{"formula": "Mo substituting for Cu at the Σ5 (310)[001] symmetric tilt grain boundary in θ-CuAl2", "case": "1.1 solute atoms per nm²", "xc": "RPBE", "remark": "not checked against measurements; may include another fault beside the boundary; a lower, rearranged form isn't counted", "segregation energy relative to the equivalent site in bulk CuAl₂ (negative if bound), most stable site [eV]": -0.05}